{"formula": "CsBiSTe", "sg": "R3m, #160", "xc": "PET-OMat-S (machine-learned potential)", "elastic constant C44 [GPa]": 15.87, "Poisson's ratio (Hill average)": 0.275, "longitudinal speed of sound in a polycrystal [km/s]": 2.870, "transverse speed of sound in a polycrystal [km/s]": 1.600, "elastic Debye temperature [K]": 159.9}
{"formula": "ordered Sr0.5Ca0.5Te2", "sg": "P4/nbm, #125", "xc": "SevenNet-0 (machine-learned potential)", "elastic constant C44 [GPa]": 13.06, "Poisson's ratio (Hill average)": 0.376}
{"formula": "YbHBr", "sg": "P4/nmm, #129", "xc": "hybrid DFT (HSE06)", "elastic constant C44 [GPa]": 4.72, "Poisson's ratio (Hill average)": 0.177, "longitudinal speed of sound in a polycrystal [km/s]": 2.066, "transverse speed of sound in a polycrystal [km/s]": 1.294, "elastic Debye temperature [K]": 152.5}
{"formula": "Pd2CuAl3", "sg": "P4/mmm, #123", "xc": "PET-MAD-S 1.6 (machine-learned potential)", "elastic constant C44 [GPa]": 97.33, "Poisson's ratio (Hill average)": 0.322, "longitudinal speed of sound in a polycrystal [km/s]": 5.425, "transverse speed of sound in a polycrystal [km/s]": 2.780, "elastic Debye temperature [K]": 386.9}